Computed values

Formula; Case; Method; Remark; Change in harmonic wavenumber when the defect's boron-11 atom is replaced by boron-10 [1/cm]
wurtzite gallium nitride; Sn-B pair (Sn_Ga–B_Ga), charge +1, C1 symmetry, local vibrational mode: the 7th highest of 7, in a phonon gap; r2SCAN meta-GGA; its lab check passed, but had no case like this; 4.1